Computed values

PBEsol+D3 gives ordered Ga1.5Al0.5O3 (Cm) (ε_[010] = -0.8%, uniaxial) a hole effective mass (harmonic mean over directions) of 3.323 m₀.